Crystal & Theory & Remark & Thermodynamic threshold energy at 0 K [eV] \\
\hline
gas-phase dissociative ionization e⁻ + GeCl2(PMe3) → GeCl(PMe3)⁺ + Cl + 2 e⁻ & r2SCAN-D4//ωB97X-D3(BJ) & not checked against measurements & 10.11 \\